Calculated properties

r2SCAN meta-GGA run on Ga8Zr32BN24 in P-6m2, nonmagnetic calculation finished: volume per atom = 14.0 A^3/atom